compound & space group & theory & result \\
\hline
Y3TaPt12 & P4/mmm, #123 & r2SCAN meta-GGA & formation energy from the elements -1.00 eV atom⁻¹ \\
Ti4MoRu3 & P4/mmm, #123 & r2SCAN meta-GGA & elastic stiffness C11 375 GPa; elastic stiffness C12 153 GPa; elastic stiffness C13 124 GPa; elastic stiffness C33 387 GPa; elastic stiffness C44 76.0 GPa; elastic stiffness C66 76.1 GPa \\
AgCd2WO6 & C2/m, #12 & r2SCAN meta-GGA & conduction-band density-of-states effective mass 5.4 m0; effective density of states for electrons at T = 300 K 3.1e+20 cm^-3; CB1–CB2 separation within the CBM spin channel 1.54 eV; mh* 8.6 m0; m*_DOS,h 7.8 m0; valence-band effective DOS at 300 K 5.5e+20 cm^-3 \\
C12H17ClN2OS & P-1, #2 & r²SCAN+rVV10 & conduction-band density-of-states effective mass 9.7 m0; effective density of states for electrons at T = 300 K 7.6e+20 cm^-3; energy difference between the first and second conduction bands 0.01 eV; m*_DOS,h 16 m0; valence-band effective DOS at 300 K 1.6e+21 cm^-3; splitting of the top two valence bands 0.33 eV \\